First-principles data

At the rev-vdW-DF2 level, Rh substituting for one Si atom 0.6 Å below the Si-terminated (10-11) surface of MoSi2 in its hexagonal form shows a Rh z-coordinate relative to the top atoms of the clean slab (positive towards vacuum) of -0.36 Å, a deviation of the rhodium atom from the regular lattice position of 0.25 Å, a Rh–Si NN distance of 2.39 Å, a Rh–Mo NN distance of 2.77 Å, a net charge on rhodium (Bader partitioning) of -0.57 e and a maximal displacement magnitude among host atoms of 0.18 Å.